When the (110) surface of orthorhombic tridymite (SiO2) (C2221) (13.2 Å film) is calculated with PBE, the electron affinity χ is 4.93 eV. Experimentally, SiO2 (amorphous) has an electron affinity of 0.9 eV (298 K).
We ran PBEsol on the AgTaS3(110) surface (Cmcm) (t_film = 6.5 Å) and found that its electron affinity χ is 5.06 eV.